{"compound": "Al3Ru2", "space_group": "I4/mmm, #139", "system": "off-stoichiometric, +0.2 at.% Ru", "method": "RPBE + transition-state theory with r2SCAN vibrations", "remark": "the same calculation in r2SCAN missed its lab check on diffusion in compounds; a lower path may exist; uses lower magnetic states in which it wasn't relaxed", "diffusion activation energy Q of Al in the c direction at 300 °C (net atomic transport, not tracer) [eV]": 3.12, "log10 of the mass-transport (non-tracer) diffusion coefficient of Al along the c axis in cm²/s at 100 °C": -43.1, "log10 of the mass-transport (non-tracer) diffusion coefficient of Al along the c axis in cm²/s at 300 °C": -28.4, "log10 of the mass-transport (non-tracer) diffusion coefficient of Al along the c axis in cm²/s at 400 °C": -24.3}
{"compound": "WC (tungsten carbide)", "space_group": "P-6m2, #187", "system": "unsupported Ø 0.65 nm nanowire with [10-10] axial orientation, made, wire stoichiometry W8C8, 16 atoms in the 1D unit cell, temperature 300 K, axial current flow", "method": "DFT-r2SCAN", "remark": "not checked against measurements; magnetic here, unlike the bulk, perhaps spuriously; functionals differ widely on its moments; gapped, so only thermal carriers conduct and the value is very unsure", "ballistic Landauer conductance [G₀]": 0.0023, "ballistic conductance per unit cross-sectional area [×10¹⁵ S/m²]": 0.0005, "ratio of ballistic conductance per cross-sectional area to that of the bulk": 0.0020, "fraction of bulk conductivity at the same constant scattering time": 0.0005}
{"compound": "Pd cluster of 3 atoms on the Si(111) surface, each top Si site bearing a single CH3", "system": "best structure from the search, no reaction with the substrate", "method": "r2SCAN+rVV10", "remark": "this method missed its lab check; may include a change of the surface itself; an atom lies within the surface; includes the cost of raising sunken adatoms to the surface; a much lower form may have been missed; rests on an intact structure that is metastable against reacting with the surface", "reaction energy for cluster(N) → cluster(N−1) + isolated adatom, all adsorbed [eV]": -1.39}
{"compound": "amorphous In-Ga-Zn oxide (In:Ga:Zn = 1:1:4)", "system": "Zn atom (bonded to 4 O; 3.36 Å from the defect) at an O vacancy (charge +2; the missing O was bonded to 4 Zn; nearest metals Zn at 2.0 Å, Zn at 2.1 Å, Zn at 2.2 Å, Zn at 2.8 Å and Zn at 3.3 Å)", "method": "DFT-r2SCAN", "remark": "not checked against measurements; a learned potential made the glass; without the cell's charged background, about 0.2 eV higher per unit of positive charge; with the core hole its sign may differ", "initial-state ΔBE(Zn 1s) vs. the Zn mean in the defect-free film [eV]": 0.27, "initial-state zinc 1s core-electron binding energy minus that of the same atom without the defect [eV]": -0.13}